Computed values

| Compound | Space group | experimental value | Theory | r2SCAN superconducting critical temperature from the anisotropic Eliashberg equations [K] |
|---|---|---|---|---|
| RbNb4O5F | P4/mmm | - | anisotropic Eliashberg theory in r2SCAN | 0.0 |
| Li3Sn | Fm-3m | - | anisotropic Eliashberg theory in r2SCAN | 0.5 |
| H2TcZr2 | I4/mmm | - | anisotropic Eliashberg theory in r2SCAN | 0.5 |
| AcK2Nb2O7 | I4/mmm | - | anisotropic Eliashberg theory in r2SCAN | 0.0 |
| AsCaPt3 | P4/nmm | - | anisotropic Eliashberg theory in r2SCAN | 5.6 |
| NaCl-type AsZr | - | - | anisotropic Eliashberg theory in r2SCAN | 7.9 |
| ReTc2Ti | Fm-3m | - | anisotropic Eliashberg theory in r2SCAN | 8.4 |
| AlGeY | P63/mmc | - | anisotropic Eliashberg theory in r2SCAN | 0.0 |
| Al2B10LiMg2 | P6/mmm | - | anisotropic Eliashberg theory in r2SCAN | 17.0 |
| Lu4SSe3 | R-3m | - | anisotropic Eliashberg theory in r2SCAN | 2.1 |
| InRhRuTi | P4/nmm | - | anisotropic Eliashberg theory in r2SCAN | 0.0 |
| BeRh2 | I4/mmm | - | anisotropic Eliashberg theory in r2SCAN | 3.8 |
| AgCdAl8 | P4mm | - | anisotropic Eliashberg theory in r2SCAN | 0.6 |
| TiSiS | P4/nmm | - | anisotropic Eliashberg theory in r2SCAN | 0.0 |
| PoTh | Pm-3m | - | anisotropic Eliashberg theory in r2SCAN | 0.0 |
| LiSe3Sn2 | Cmcm | - | anisotropic Eliashberg theory in r2SCAN | 8.3 |
| CPbSc3 | Pm-3m | - | anisotropic Eliashberg theory in r2SCAN | 0.0 |
| PbPd3 | I4/mmm | - | anisotropic Eliashberg theory in r2SCAN | 0.0 |
| Pb2Rh | I4/mcm | superconducting temperature 2.66 K (C16) | anisotropic Eliashberg theory in r2SCAN | 1.3 |
| GaPt2Zn | P4/mmm | - | anisotropic Eliashberg theory in r2SCAN | 1.4 |
| CuNb2Zn3 | R-3m | - | anisotropic Eliashberg theory in r2SCAN | 0.2 |
| Cd3La | Fm-3m | - | anisotropic Eliashberg theory in r2SCAN | 0.2 |
| YAlSi2 | P-3m1 | - | anisotropic Eliashberg theory in r2SCAN | 0.3 |
| BaO3Ta | Pm-3m | - | anisotropic Eliashberg theory in r2SCAN | 0.0 |